compound & symmetry & case & functional & N(E) within ~0.2 eV of E$_{F}$ [states/eV per atom] \\
\hline
rhombohedral Ti$_{3}$W$_{3}$Al$_{2}$ & R32, rhombohedral & (10$\bar{1}$0) surface, t$_{film}$ = 6.1 Å & HSEsol & 0.584 \\